First-principles data

r2SCAN predicts that Sr2Pd3CuGe4 (space group P-4m2) has a R at λ = 450 nm of 43 %, a R at λ = 550 nm of 66 %, a R at λ = 633 nm of 70 % and a R at λ = 650 nm of 71 %.

r2SCAN predicts that Ir3Ge7 (space group Im-3m) has a R at λ = 450 nm of 52 %, a R at λ = 550 nm of 48 %, a R at λ = 633 nm of 48 % and a R at λ = 650 nm of 49 %.

r2SCAN predicts that YPd4In2Al (space group R-3m) has a R at λ = 450 nm of 40 %, a R at λ = 550 nm of 41 %, a R at λ = 633 nm of 67 % and a R at λ = 650 nm of 69 %.

r2SCAN predicts that Sc3Se4 (space group C2/m) has a R at λ = 450 nm of 31 %, a R at λ = 550 nm of 25 %, a R at λ = 633 nm of 19 % and a R at λ = 650 nm of 18 %.

r2SCAN predicts that HfNb2Sb (space group Cmcm) has a R at λ = 450 nm of 52 %, a R at λ = 550 nm of 51 %, a R at λ = 633 nm of 54 % and a R at λ = 650 nm of 54 %.

r2SCAN gives Ba2Pt5Si (space group I4mm) a R at λ = 450 nm of 47 %, a R at λ = 550 nm of 49 %, a R at λ = 633 nm of 52 % and a R at λ = 650 nm of 53 %.

r2SCAN gives BaIn2Sn2 (space group I4/mmm) a R at λ = 450 nm of 61 %, a R at λ = 550 nm of 58 %, a R at λ = 633 nm of 58 % and a R at λ = 650 nm of 58 %.

r2SCAN gives VCo2Zn (space group P4/mmm) a R at λ = 450 nm of 58 %, a R at λ = 550 nm of 57 %, a R at λ = 633 nm of 56 % and a R at λ = 650 nm of 57 %.

r²SCAN+rVV10 predicts that Ag2AuSiTe4 (space group I-42m) has a R at λ = 450 nm of 30 %, a R at λ = 550 nm of 28 %, a R at λ = 633 nm of 29 % and a R at λ = 650 nm of 29 %.

r²SCAN+rVV10 gives Sr2Pd4AuBi3 (space group P-4m2) a R at λ = 450 nm of 41 %, a R at λ = 550 nm of 52 %, a R at λ = 633 nm of 53 % and a R at λ = 650 nm of 53 %.

r²SCAN+rVV10 gives Sn3Sb2As (space group I4/mmm) a R at λ = 450 nm of 82 %, a R at λ = 550 nm of 82 %, a R at λ = 633 nm of 81 % and a R at λ = 650 nm of 81 %.

r2SCAN gives CaPtZn11 (space group C2/m) a R at λ = 450 nm of 64 %, a R at λ = 550 nm of 68 %, a R at λ = 633 nm of 71 % and a R at λ = 650 nm of 72 %.

r2SCAN gives Zr10RhSb5 (space group I422) a R at λ = 450 nm of 41 %, a R at λ = 550 nm of 44 %, a R at λ = 633 nm of 52 % and a R at λ = 650 nm of 54 %.

r2SCAN predicts that YIr2GeSi (space group P4/nmm) has a R at λ = 450 nm of 45 %, a R at λ = 550 nm of 48 %, a R at λ = 633 nm of 57 % and a R at λ = 650 nm of 57 %.

r2SCAN gives HoNi10Si2 (space group P4/nmm) a R at λ = 450 nm of 59 %, a R at λ = 550 nm of 61 %, a R at λ = 633 nm of 61 % and a R at λ = 650 nm of 61 %.

r2SCAN predicts that Ag3Au12Sb (space group P4/mmm) has a R at λ = 450 nm of 53 %, a R at λ = 550 nm of 63 %, a R at λ = 633 nm of 79 % and a R at λ = 650 nm of 81 %.

r²SCAN+rVV10 gives LaY2Te3 (space group Immm) a R at λ = 450 nm of 12 %, a R at λ = 550 nm of 21 %, a R at λ = 633 nm of 38 % and a R at λ = 650 nm of 41 %.

r2SCAN gives YZnGa (space group Immm) a R at λ = 450 nm of 41 %, a R at λ = 550 nm of 42 %, a R at λ = 633 nm of 52 % and a R at λ = 650 nm of 54 %.

r2SCAN predicts that Cu3Si (space group C2/m) has a R at λ = 450 nm of 64 %, a R at λ = 550 nm of 63 %, a R at λ = 633 nm of 64 % and a R at λ = 650 nm of 64 %.

r2SCAN gives Sc2AlSi2 (space group C2/m) a R at λ = 450 nm of 51 %, a R at λ = 550 nm of 52 %, a R at λ = 633 nm of 53 % and a R at λ = 650 nm of 53 %.

r2SCAN predicts that La2MgRh4Ga3 (space group P-4m2) has a R at λ = 450 nm of 57 %, a R at λ = 550 nm of 55 %, a R at λ = 633 nm of 53 % and a R at λ = 650 nm of 53 %.

r2SCAN gives RbOsIrP2 (space group I-4m2) a R at λ = 450 nm of 42 %, a R at λ = 550 nm of 38 %, a R at λ = 633 nm of 39 % and a R at λ = 650 nm of 38 %.

r2SCAN gives BaAg4Al (space group P-6m2) a R at λ = 450 nm of 43 %, a R at λ = 550 nm of 74 %, a R at λ = 633 nm of 77 % and a R at λ = 650 nm of 78 %.

r2SCAN gives Ta2Ni3Pt4 (space group C2/m) a R at λ = 450 nm of 56 %, a R at λ = 550 nm of 55 %, a R at λ = 633 nm of 54 % and a R at λ = 650 nm of 54 %.